Computed values

Al<sub>2</sub>BiLaO<sub>6</sub> (space group P4<sub>2</sub>/mcm) / HSEsol (remark: doubtful: it includes the strain energy of another functional's geometry) / energy per atom referenced to the I-42m atomic arrangement 3.535 meV/atom